First-principles data

Crystal & Space group & Case & Theory & Calculated smallest valence-to-conduction band gap at the same k-point [eV] \\
\hline
Li2CsCl3 & Immm & on the lattice of Li2TlCl3 & BEEF-vdW & 5.806 \\
monoclinic BaHfAs₂O₈ & C2/m & - & HISS & 7.192 \\